Simulation summary

Compound  Symmetry  Case  Theory  Remark  Formation energy [eV/atom]  experimental value
CoPtGeSi  No. 26  -  r2SCAN+rVV10  doubtful: it includes the strain energy of another functional's geometry  -0.45  -
Al<sub>2</sub>GaB<sub>3</sub>N<sub>3</sub>As<sub>3</sub>  No. 189  -  PBE+D3(BJ)  -  -0.06  -
Sc2TiSiO7  Cm  -  MS2  doubtful: it includes the strain energy of another functional's geometry  -3.37  -
BaAgNiP<sub>2</sub>  No. 119  -  MACE-MPA-0 (machine-learned potential)  doubtful: it relaxed to a cell whose proportions differ from the given one's by over 8%  -0.44  -
ordered Hf<sub>0.25</sub>Ti<sub>0.75</sub>O<sub>2</sub>  No. 71  -  MACE-MPA-0 (machine-learned potential)  -  -3.30  -
TiPdSi<sub>2</sub>  No. 11  -  PET-OMAD-S (machine-learned potential)  doubtful: it relaxed to a cell whose proportions differ from the given one's by over 8%  -0.54  -
CsRbSnI6  F-43m  -  PET-OMAD-S (machine-learned potential)  -  -1.05  -
MgCdTiSnO<sub>6</sub>  No. 146  -  DFT-PBE  doubtful: it includes the strain energy of another functional's geometry  -2.16  -
BiSbAsPO10  P1  -  DFT-PBEsol  -  -1.20  -
Cd2Zn2SnGeO8  Pmm2  -  MACE-MPA-0 (machine-learned potential)  -  -1.52  -
hexagonal Na<sub>3</sub>Bi  No. 194  -  DFT-r2SCAN  -  -0.40  formation enthalpy -190.5 kJ/mol
ordered Ga<sub>0.5</sub>Al<sub>0.5</sub>P  No. 156  -  PET-MAD-S 1.6 (machine-learned potential)  -  -0.62  -
ordered In<sub>0.5</sub>Ga<sub>0.5</sub>S<sub>0.5</sub>Se<sub>0.5</sub>  No. 160  2D sheet, 1L nanosheet  rev-vdW-DF2  -  -0.52  -
Sr<sub>3</sub>ZrHf<sub>2</sub>O<sub>9</sub>  No. 65  -  RPBE  -  -3.28  -
β-LiGaO<sub>2</sub>  -  -  MACE-MPA-0+D3(BJ) (machine-learned potential)  -  -2.23  -
Ti4TaNb2Al9  Pmmm  -  DFT (LDA)  -  -0.36  -